Calculated properties

With r2SCAN, we obtain for TaW₅Mo₃ (space group P1̄) a nearest-neighbour W–Mo distance of 2.71 Å, a distance between nearest tungsten atoms of 2.71 Å, a distance between nearest molybdenum atoms of 2.74 Å and a nearest-neighbour Ta–Mo distance of 2.75 Å.